Simulation summary

Calculations on monoclinic Al2VO4(OH)3 (C2/m) with r2SCAN meta-GGA yield a hole mass (along b) of 2.1 m_e, a hole mass (at 4° from a) of 2.6 m_e and a hole mass (at 4° from the normal to the ab plane) of 31 m_e.
With r2SCAN+U+rVV10, we obtain for CsVSbI6 (P312) a hole mass (in the ab plane) of 14 m_e and a hole mass (along c) of 32 m_e.